Simulation summary

Ba2AgAuSb2 in P-6m2 | HSE12s | D(E) averaged from about 0.4 eV below to about 0.4 eV above EF: 0.051 states/eV per atom
Hf2Ge in I4/mcm, Li incorporated on the Ge sublattice, 1 out of 8 | r2SCAN | D(E) averaged from about 0.4 eV below to about 0.4 eV above EF: 0.546 states/eV per atom
Fe2GaB2 in Cmmm | rMS-RPBEl | D(E) averaged from about 0.4 eV below to about 0.4 eV above EF: 0.271 states/eV per atom | DOS spin polarization near EF: 2.63 % | maximum local spin moment: 1.506 μ_B
Ti2GaN in P63/mmc | r2SCAN | D(E) averaged from about 0.4 eV below to about 0.4 eV above EF: 0.414 states/eV per atom
Hf4AuZnC2 in P-6m2, neutral Zn-on-Hf antisite (site 1 of 2), simulation box of 32 atoms | r2SCAN+SOC | D(E) averaged from about 0.4 eV below to about 0.4 eV above EF: 0.543 states/eV per atom
FeNiAs in P31m, neutral interstitial H, simulation box of 27 atoms | PBEsol (remark: not the ground state) | D(E) averaged from about 0.4 eV below to about 0.4 eV above EF: 0.752 states/eV per atom | DOS spin polarization near EF: -49.38 % | net spin magnetization integrated over the cell: 11.13 μ_B | maximum local spin moment: 1.519 μ_B
Pt3Ni4Ge4 in P3m1, Pd incorporated on the Pt sublattice (14-fold site), 1 out of 9 | PBEsol | D(E) averaged from about 0.4 eV below to about 0.4 eV above EF: 0.487 states/eV per atom
CoNi2Cu5 in Pm, neutral Ni vacancy (next to 1 Co, 7 Cu and 4 Ni), 32-atom cell | r2SCAN | D(E) averaged from about 0.4 eV below to about 0.4 eV above EF: 0.619 states/eV per atom | DOS spin polarization near EF: -47.25 % | net spin magnetization integrated over the cell: 11.07 μ_B | maximum local spin moment: 2.053 μ_B